Calculated properties

trigonal KInW2O8 (P-3m1, no. 164) was studied in rMS-RPBEl, where its CBM effective mass equals 4.46 m_e.
cubic Rb2KIrBr6 (Fm-3m, no. 225) was studied in HSE06, where its volume equals 35 Å^3/atom.